Calculated properties

1. monoclinic ZrO2, N–H complex (N_O–H_i), charge 0, at a 3-fold site of O, C1 symmetry, local vibrational mode: the 2nd highest of 2, a bend or wag of H across its bond to N: r2SCAN harmonic wavenumber shift Δν for ¹⁵N-for-¹⁴N substitution at the defect's nitrogen atom -4.0 1/cm
2. quartz (SiO2) (No. 154), B–vacancy complex (B_Si–V_O), charge +1, C1 symmetry, local vibrational mode: the 2nd highest of 4: r2SCAN (remark: its lab check passed, but had no case like this) Δω_harm (¹¹B→¹⁰B at defect B) 36.6 1/cm
3. sapphire (Al2O3), C–C complex (C_Al–C_O), charge +3, C1 symmetry, local vibrational mode: the highest of 4, shared by the defect's C and C: r2SCAN (remark: its lab check passed, but had no case like this; the structure may be metastable in r2SCAN) change in harmonic wavenumber when both of the defect's carbon-12 atoms are replaced by carbon-13 -47.6 1/cm
4. 4H-SiC, O–O complex (O_C–O_i), 4H polytype, charge 0, C1 but nearly Cs symmetry, local vibrational mode: the 2nd highest of 3, an asymmetric Si-O-Si stretch: r2SCAN ¹⁶O → ¹⁸O isotope shift of the harmonic frequency (both defect O atoms substituted) -47.7 1/cm
5. zinc blende GaAs (No. 216), S–Si complex (S_As–Si_As), charge 0, Cs symmetry, local vibrational mode: the 2nd highest of 3: r2SCAN isotopic shift Δν in the harmonic approximation (³⁰Si relative to ²⁸Si at the Si atom of the defect) -10.6 1/cm
6. hexagonal GaN, Si–N complex (Si_Ga–N_i), charge 0, Cs symmetry, local vibrational mode: the 9th highest of 11, in a phonon gap: r2SCAN (remark: its lab check passed, but had no case like this) harmonic wavenumber shift Δν for ¹⁵N-for-¹⁴N substitution at the defect's nitrogen atom -0.9 1/cm, isotopic shift Δν in the harmonic approximation (³⁰Si relative to ²⁸Si at the Si atom of the defect) -4.8 1/cm
7. β-Si3N4, Al–C complex (Al_Si–C_Si), charge -1, Cs symmetry, local vibrational mode: the highest of 2, in a phonon gap: r2SCAN (remark: its lab check passed, but had no case like this) ¹²C→¹³C isotope shift of the harmonic frequency for the defect's C atom -6.1 1/cm
8. monoclinic HfO2 (No. 14), In–H complex (In_Hf–H_i), charge 0, C1 symmetry, local vibrational mode: the highest of 2, mainly a stretch of O-H: r2SCAN H→D isotope shift of the defect's harmonic vibrational frequency -975.1 1/cm, ν(H)/ν(D) (harmonic, H → D at the defect) 1.375, change in harmonic vibrational frequency on ¹⁸O labelling of one ¹⁶O lying 0.97 Å from the H of the defect -11.2 1/cm
9. diamond cubic Si (No. 227), C–H complex (C_Si–H_i), charge +1, C3v symmetry, local vibrational mode: the 4th highest of 4: r2SCAN H→D isotope shift of the defect's harmonic vibrational frequency -9.2 1/cm, ν(H)/ν(D) (harmonic, H → D at the defect) 1.017, ¹²C→¹³C isotope shift of the harmonic frequency for the defect's C atom -9.3 1/cm
10. ordered Hf0.5Zr0.5O2 (No. 7), Sc–H complex (Sc_Hf–H_i), polar orthorhombic phase, Hf and Zr in alternate (001) planes, charge -2, C1 symmetry, local vibrational mode: the 3rd highest of 3: r2SCAN H→D isotope shift of the defect's harmonic vibrational frequency -266.5 1/cm, ν(H)/ν(D) (harmonic, H → D at the defect) 1.324